[LAK] WSeTe (P63mc) (remark: doubtful: it includes the strain energy of another functional's geometry): formation energy from the elements = -0.15 eV/atom
[PET-MAD-S 1.6 (machine-learned potential)] MgPb₂S₂Se (P3m1, #156): formation energy from the elements = -0.96 eV/atom